DFT results

[linear response in r2SCAN] PbSn2Sr (#166): λ = 0.87
[r2SCANh] SrNbO2N (Ima2) (remark: without LO-TO splitting): top zone-centre optical mode = 963 cm-1